First-principles data

r2SCAN run on β-CsCoO2 finished: net magnetic moment μ = 0.00 Bohr magnetons per atom